Within HSE, a neutral bromine-on-iodine antisite (BrI) in Br3I3La2 in #143 (periodic cell with 24 atoms) is found to have a computed largest energy gap near the Fermi level of 3.734 eV and a computed energy separation between the highest filled and lowest empty states of 3.734 eV.

Within HSE06@PBE, a hafnium substitutional on tin (HfSn) (site 1 of 2) in GeN8Si3Sn2 in #6 (1 in every 4 substituted) is found to have a computed largest energy gap near the Fermi level of 3.443 eV and a computed energy separation between the highest filled and lowest empty states of 3.443 eV.